Compound	Symmetry	System	Functional	Remark	Result
the fcc Ir(111) / about 10 Å of melt-quenched Ta2N / fcc Ir(111) junction	-	the lowest in energy of 3 small samples, listed from the bottom up, close-packed rows parallel, the two leads twinned	r²SCAN	this method missed its lab check; a learned potential made the glass	rigid work of separation (at the weakest rigid cut) 3.79 J/m²; relaxed work of separation (at the weakest rigid cut) 3.57 J/m²; rigid work of separation (between the lower Ir and the Ta2N) 6.61 J/m²; rigid work of separation (between the Ta2N and the upper Ir) 6.30 J/m²
solid Co(C6H12N3S2)3 (C6H12N3S2 has SMILES CN(C)C(=S)N=C([S-])N(C)C)	-	molecular crystal, space group Pca21, 4 formula units per primitive cell	rev-vdW-DF2	-	mean Co-S bond length 2.243 Å; shortest intermolecular N-H contact 2.30 Å; shortest intermolecular C-H contact 2.45 Å; shortest intermolecular S-H contact 2.72 Å
Ga_Zr in ZrSi2(021) (Si-terminated, site depth 1.1 Å)	-	axes c < a < b, Ga relaxes off the site	r2SCAN+rVV10 on rescaled rev-vdW-DF2 geometries	the same calculation in rev-vdW-DF2 missed its lab check on pure metals	substitution energy (Ga taken from gaseous GaH3 minus 3/2 H2, Zr returned to solid Zr) 1.56 eV
beta-Ga2O3	No. 12	nitrogen-titanium pair (N_O–Ti_Ga), ground-state structure at each charge state q	HSE06	not checked against measurements	change in formation energy at a hydrostatic volume change of -1.5% (charge 0) 41 meV; change in formation energy at a hydrostatic volume change of +1.5% (charge 0) -40 meV; change in formation energy at -2% biaxial strain in the (001) plane (charge 0) 97 meV; change in formation energy at +2% biaxial strain in the (001) plane (charge 0) -99 meV; change in formation energy at -1% strain under uniaxial stress along [100] (charge 0) 18 meV; change in formation energy at +1% strain under uniaxial stress along [100] (charge 0) -17 meV
reaction Nb(Cp)* → Nb(cyclo[CCHCHCHCH])* + H* on Si-terminated NbSi2(10-12)	-	-	harmonic transition-state theory on r2SCAN+rVV10//rev-vdW-DF2	the same calculation in rev-vdW-DF2 missed its lab check on barriers; the barrier may be too low, as DFT didn't follow the whole path	log10 of the forward rate constant in s⁻¹ (200 °C) -3.8; log10 of the forward rate constant in s⁻¹ (300 °C) -1.0; log10 of the forward rate constant in s⁻¹ (400 °C) 1.0; log10 of the backward rate constant in s⁻¹ (300 °C, per site at unit coverages) 0.1
pristine Cu(111)	-	reaction CF3COOH → O2CCF3* + H*, lateral cell area 0.88 nm², under 10 Pa of gas	transition-state theory on rev-vdW-DF2//r2SCAN+rVV10	this method missed its lab check on sticking probabilities	Arrhenius activation energy of the reaction from the adsorbed state (250 °C) 0.36 eV; log10 of the rate constant of the reaction from the adsorbed state in s⁻¹ (250 °C) 9.5; log10 of the reverse rate constant in s⁻¹ (250 °C) 5.0; log10 of the reaction probability per collision (250 °C) -4.3
formation of Ga(OH)2(OOH)(H2O) and Ga(OH)3(H2O) from H2O2 and Ga(OH)2(OGa(OH)2(H2O))(H2O) in aqueous solution	-	undissociated solutes at 1 mol L⁻¹ in pure water, no explicit solvent molecules	PBE0-D3(BJ)/SMD//B3LYP-D4	checked against only a few measurements	Gibbs energy of reaction at 25 °C 55.0 kJ/mol
hydroxylated monoclinic ZrO2(-111), with 4.5 bridging OH per nm², after replacing 3.0 OH per nm² by Cl	-	reaction OH(surface) + HCl(g) → Cl(surface) + H2O(g), 1.33 nm² cell	rev-vdW-DF2//r2SCAN+rVV10	not checked against measurements	mean reaction energy (from zero up to this coverage) -0.44 eV; mean reaction energy (from 1.5 per nm² up to this coverage) -0.31 eV
amorphous 4:2:3 indium-gallium-zinc oxide	-	O atom (bonded to 1 In, 1 Ga and 1 Zn; 2.97 Å from the defect) at an O vacancy holding one H (charge +1; as H on metal; the missing O was bonded to 1 In, 1 Ga and 1 Zn; nearest metals Ga at 1.9 Å, Zn at 2.3 Å, In at 2.6 Å, Zn at 3.0 Å and In at 3.5 Å)	LAK on r2SCAN geometries	such values missed their lab check; a learned potential made the glass	quadrupole coupling C_Q of ¹⁷O -3.03 MHz
gaseous Zn(CF3)2	-	name: bis(trifluoromethyl)zinc	ωB97M-V without VV10//ωB97X-D3(BJ)	-	dipole moment 0.01 D
diamond cubic Si	Fd-3m	Ge on Si's site next to interstitial C, charge +1, Cs symmetry, local vibrational mode: the 2nd highest of 2	HSE06 at r2SCAN's lattice	-	harmonic wavenumber (64-site cell, one k-point) 872 cm-1
pristine Ru(0001)	-	MoCl5 adsorbed on a full inhibitor layer of pyridine (bound by pyridine → pyridine*; 2.5 per nm²), less one molecule per cell,, lateral cell area 1.57 nm², under 10 Pa of gas	transition-state theory on rev-vdW-DF2//r2SCAN+rVV10	not checked against measurements; with estimated vibrations	log10 of the equilibrium fractional coverage by the intact molecule, ignoring reactions (400 °C) 0.0
Mg2Rh	I4/mmm	-	r2SCAN + SOC	not checked against measurements	Fermi surface area summed over both spins 23.1 Å⁻²; mean Fermi velocity 8.25 ×10⁵ m/s; density of states at the Fermi level 0.302 states/(eV atom)
amorphous InGaZnO4 (a-InGaZnO4)	-	O atom (neighbours Ga at 1.86 Å (which has 4 O), Zn at 1.95 Å (4 O), In at 2.13 Å (6 O); 1.99 Å from the defect) at an O vacancy (charge +2; the missing O was bonded to 2 Ga and 1 Zn; nearest metals Ga at 2.1 Å, Zn at 2.2 Å, Ga at 2.6 Å, Zn at 3.0 Å and In at 3.2 Å), smeared by 1 eV, energy axis anchored to the peak position measured for ZnO	r2SCAN with a full core hole	not checked against measurements; a learned potential made the glass	peak cross-section of the O K-edge absorption (1st of 4 peaks) 0.97 Mb; peak cross-section of the O K-edge absorption (2nd of 4 peaks) 0.91 Mb; peak cross-section of the O K-edge absorption (3rd of 4 peaks) 0.54 Mb; peak cross-section of the O K-edge absorption (4th of 4 peaks) 0.46 Mb
clean wurtzite ZnO(10-10)	-	surface Zn atom (bonded to 3 O; 0.3 Å below the surface's top heavy atom; one of 8 alike)	r2SCAN+rVV10	-	shortest bond length Zn-O 1.84 Å; longest bond length Zn-O 1.91 Å
Si2N2O	Cmc21	vacancy of O, charge 0, atom: Si with 3 N at 1.75 to 1.76 Å, 1.4 Å from the defect	r²SCAN	the vacancy's electrons may be shared out unevenly	Bader charge of Si (ground state) 2.30 e; change in the Bader charge of Si (from the perfect crystal) -0.83 e
the gas-phase reaction cyclo[CH2CH2CH2CH2CH2CH2CH2CH2] → cyclo[CH2CH2CH2CH2CH2CH2CHCH] + H2	-	-	r2SCAN-D4//PBE0-D3(BJ)	not checked against measurements	reaction enthalpy at 298 K 119.3 kJ/mol
4H-SiC (P63mc) with a substitutional B concentration of 1.0×10²¹/cm³ (2.08% of C lattice sites)	-	periodically repeated neutral dopants, k site coordinated by 4 Si, r2SCAN lattice constants of the pristine host, site symmetry 3m, no SOC	HSE06 on r2SCAN geometries	not checked against measurements; another form is close in energy, and other methods may prefer it; its carriers are neither clearly free nor bound	magnetic moment per dopant 1 μB; magnetic moment on B 0.14 μB; magnetic moment on B's neighbors 0.09 μB
Si(CH3)3(OC(CF3)(CHC(CF3)(O)))* on Ir(111)	-	-	detailed balance with unit sticking on r2SCAN+rVV10//rev-vdW-DF2	the same calculation in rev-vdW-DF2 missed its lab check on binding energies	log10 of the desorption rate constant in s⁻¹ (200 °C) -8.9; log10 of the desorption rate constant in s⁻¹ (300 °C) -3.7; log10 of the desorption rate constant in s⁻¹ (400 °C) -0.1
clean Si(001)-(2×1) apart from the reaction site	-	reaction CH3* + H* → CH4(g) (recombinative desorption) at the two atoms of one dimer (Si-CH3 and Ge-H), 2.36 nm² slab cell	r2SCAN+rVV10	other bonds change too; the surface rearranged as it relaxed	C-H distance at the transition state (a bond that the reaction forms) 1.46 Å; Si-C distance at the transition state (a bond that the reaction breaks) 2.09 Å; Ge-H distance at the transition state (a bond that the reaction breaks) 2.01 Å; lower bound on the transition state's imaginary frequency 1182 cm-1
O vacancy near the HfO2/SiO2/Si0.5Ge0.5(001) interface (Si0.5Ge0.5 strained to Si)	-	0.1 Å into the amorphous SiO2 from interface 1, the upper (001) face of Si0.5Ge0.5 against SiO2, at a site bonded to 2 Si	HSE06	one site in one model	net spin moment (charge state -1) 1 μB; shortest distance across the vacancy, Si-Si (charge state -1) 5.26 Å; largest Hirshfeld spin of one atom, on Si (charge state -1) 0.49 μB
loss of SiH3 from Ti(SiH3)4 to give Ti(SiH3)3 in the gas phase	-	-	B2GP-PLYP-D3(BJ)//ωB97X-D3(BJ)	not checked against measurements	bond dissociation energy at 0 K 1.95 eV
H_i point defect near the interface of a-Hf0.5Zr0.5O2 on a-SiO2	-	4.5 Å inside a-Hf0.5Zr0.5O2 from interface 1, coordinated by 1 O (q = +2) or by 1 Hf and 1 Zr (q = -2), E_F = E_V of a-Hf0.5Zr0.5O2, H2 molecule reference	HSE06	one site in one model; its depth differs with its charge; not checked against measurements	formation energy (charge -1) 4.26 eV
amorphous 1:3:2 indium-gallium-zinc oxide	-	Ga atom (bonded to 4 O at 1.83 to 1.87 Å), undefected host, quenched structure no. 3	r²SCAN	such values missed their lab check; a learned potential made the glass; the sign means little, as η is near 1	quadrupole coupling C_Q of ⁷¹Ga -14.2 MHz; field-gradient asymmetry η 0.98
Al(N(CH3)2)Br/Al3Sc(111) (Al/Sc termination)	-	-	rev-vdW-DF2	-	shortest bond from adsorbate Al to surface Al 2.66 Å; shortest bond from adsorbate Al to surface Sc 2.85 Å; shortest bond from adsorbate N to surface Sc 2.35 Å; Al-Br bond length within the adsorbate 2.29 Å; Al-N bond length within the adsorbate 1.90 Å; C-N bond length within the adsorbate 1.48 Å
gas-phase reaction Ti(N(CH3)2)4 + C6H5OH → Ti(OC6H5)(N(CH3)2)3 + HN(CH3)2	-	second reactant: a molecular model of a phenolic hydroxyl; surface modeled: an oxidised carbon mask, or a resist	r2SCAN-D4//ωB97X-D3(BJ)	not checked against measurements	reaction enthalpy at 298 K -77.2 kJ/mol
antiparallel WS2-on-MoS2 heterobilayer with AbA BaB stacking	-	sites labeled bottom to top, uppercase for anions and lowercase for cations, strained to the same lattice parameter	rev-vdW-DF2	not checked against measurements; sensitive to the choice of valence shells	interlayer spacing between the facing atomic planes 3.053 Å
lithium interstitial in hydrogenated SiCN glass, 21 at.% hydrogen	-	E_F = (E_VBM + E_CBM)/2	r2SCAN+rVV10 on r2SCAN geometries	not checked against measurements; the glass is a bond-switching model; no lower charge was tried; the guest binds to a flaw of the glass in some cells; charge or spin leaves the guest in some cells	most stable charge state 0.00 e
SiO2	No. 152	trigonal α-quartz lattice, stretched along [0001], other strains unconstrained	r²SCAN	-	Young's modulus (at small strain) 104 GPa
LaF3 (0001)	-	ligand transfer F* + TiCl4 → Cl* + TiFCl3, which hands Cl to a top La atom (originally bonded to 9 F), lateral cell area of 1.33 nm²	transition-state theory on HSE06-D3(BJ)//r2SCAN+rVV10	r2SCAN+rVV10 missed its lab check on barriers; a higher saddle may lie on the way; other bonds change too; the products lie above the transition state; the saddle may be that of another motion	log10 of the rate constant of crossing the barrier in s⁻¹ (from the adsorbed state, 150 °C) 8.1; log10 of the rate constant of crossing the barrier in s⁻¹ (from the adsorbed state, 250 °C) 8.9; log10 of the rate constant of crossing the barrier in s⁻¹ (from the adsorbed state, 350 °C) 9.4
SnF4(001)	-	reaction Sn(CH3)3* + F* + CH4(g) → Sn(CH3)4* + HF(g) at a top Sn atom (originally bonded to 6 F), 1.65 nm² cell	RPBE//r2SCAN+rVV10	not checked against measurements; a state is an ion pair, not a neutral adsorbed molecule; a state may be metastable	reaction energy of the ligand's uptake 1.48 eV
W	Im-3m	free-standing 0.86 nm diameter [111] nanowire, 10 atoms per repeat	PBEsol on rescaled r2SCAN geometries	not checked against measurements	excess energy over the bulk crystal (0 K) 1.804 eV/atom; excess energy per nominal surface area (0 K) 3.93 J/m²